compound  case  functional  remark  result
hydroxylated α-cristobalite SiO2(101) with 4.9 single silanols per nm²  reaction Hf-O-H* + InMe3 → Hf-O-InMe2* + CH4 (next cycle's ligand exchange; following O-H* + HfCl4 → O-HfCl3* + HCl and then O-HfCl3* + H2O → O-HfCl2(OH)* + HCl and then O-HfCl2(OH)* + H2O → O-HfCl(OH)2* + HCl and then O-HfCl(OH)2* + H2O → O-Hf(OH)3* + HCl; the grafted Hf is bonded to one O and one OH of the surface), 1.63 nm² cell  HSE06-D3(BJ)//r²SCAN+rVV10  r2SCAN+rVV10 missed its lab check on barriers  activation barrier (from the adsorbed state) 0.70 eV; transition-state energy (relative to the separated reactants) -0.22 eV; reverse barrier (from the adsorbed products) 1.38 eV; overall barrier (largest rise from any state to a later one, desorption included) 0.70 eV
otherwise H-terminated Si(001)-(2×1) with rebonded SB steps  reaction Si(SiH3)4(g) → Si(SiH3)3* + SiH3* (dissociative adsorption) at two neighbouring rebonded atoms at a step's foot (bare Si and bare Si), 4.73 nm² cell  r²SCAN+rVV10  this method missed its lab check on barriers; a barrierless path may exist  activation barrier (from the adsorbed state) 0.44 eV; transition-state energy (relative to the separated reactants) -0.21 eV; reverse barrier 2.64 eV; overall barrier (largest rise from any state to a later one) 0.44 eV